Q: What does optB88-vdW//rev-vdW-DF2 give for BHOC(CF3)(CHC(CF3)(O)) adsorbed on the Ir(100) surface (remark: the same calculation in rev-vdW-DF2 missed its lab check)?
A: The formation energy w.r.t. BH3(g), H2O(g), CH4(g), HF(g) and H2(g) is 5.40 eV.